Calculated properties

Calculations on NH₂ adsorbed on amorphous SiO₂ (OSiMe3: 2.1 nm⁻², OH: 2.1 nm⁻²) (intact molecule, surface coverage 0.69 nm^-2) with r²SCAN+rVV10 (remark: distant slab atoms move, so it may depend on the cell's size; one small patch, and a learned potential made the glass; the surface is metastable, as it has a lower form; at best metastable, as a reacted form is lower in r2SCAN+rVV10) yield a net Bader charge on the adsorbate of 0.03 e, a vacuum level shift on adsorption of -0.20 eV and a magnitude of the adsorbate's Hirshfeld spin moment of 0.93 μB. Calculations on Ti(N(CH3)2)(NH2)Cp adsorbed on N/Ti-terminated TiN(100) with rev-vdW-DF2 yield a net Bader charge on the adsorbate of -0.15 e, a work function change on adsorption (one adsorbate per 1.34 nm²) of -0.33 eV and a highest harmonic wavenumber of the adsorbate of 3433 cm-1. Calculations on CH₃N(CH₂)CH₃(ads) on Mo(110) with rev-vdW-DF2 yield a net Bader charge on the adsorbate of -0.45 e, a work function change on adsorption (one adsorbate per 1.12 nm²) of -0.92 eV and a highest harmonic wavenumber of the adsorbate of 3029 cm-1. Calculations on the TiCl₄ adsorption complex on clean Ru(10-10) (intact molecule, surface coverage 1.09 nm^-2) with r²SCAN+rVV10 yield a net Bader charge on the adsorbate of -0.66 e and a work function change on adsorption of 0.20 eV. With rev-vdW-DF2, we obtain for IrH(PF3)4 adsorbed on Ir(111) precovered with 5.0 P per nm² (1.61 nm² cell) a net Bader charge on the adsorbate of -0.06 e, a work function change on adsorption of -0.01 eV and a highest harmonic wavenumber of the adsorbate of 2063 cm-1. Calculations on C₂H₂ adsorbed on O-precovered Rh(111) with 11.9 O atoms per nm² (surface cell area 1.01 nm²) with rev-vdW-DF2 (remark: the layer rearranges into a higher form than its reference, and a lower one may exist) yield a net Bader charge on the adsorbate of -0.08 e, a work function change on adsorption of -0.68 eV and a highest harmonic wavenumber of the adsorbate of 3067 cm-1. Calculations on CHF3 adsorbed on bare monoclinic HfO2(-111) (coverage 0.76 per nm², intact) with r²SCAN+rVV10 yield a net Bader charge on the adsorbate of -0.03 e and a vacuum level shift on adsorption of -0.10 eV. With r²SCAN+rVV10, we obtain for the SiCl₄ adsorption complex on clean Ti(0001) (intact molecule, surface coverage 0.84 nm^-2) (remark: the slab's magnetism is unchecked; the slab's magnetism is probably much exaggerated; at best metastable, as a reacted form is lower in r2SCAN+rVV10; some Bader basins are ill defined) a net Bader charge on the adsorbate of -0.22 e.